wurtzite Al0.75Sc0.25N with Ca on 8.33% of the cation sites and Ti on 8.33% of the cation sites, stress-free, one quasi-random Al28Sc12Ti4Ca4N48 cell / DFT-HSE06 (remark: the same calculation in r2SCAN+rVV10 missed its lab check) / optical permittivity perpendicular to c: 4.94 / optical permittivity along c: 5.19
Mg and Zr co-doped wurtzite AlN (16.7% and 16.7% of cation sites, respectively), (0001) film at 0% biaxial strain, one quasi-random Al32Mg8Zr8N48 cell, single domain / DFT-r2SCAN (remark: the same calculation in r2SCAN+rVV10 missed its lab check) / piezoelectric constant d33,f of a clamped film (along its normal): 9.78 pm/V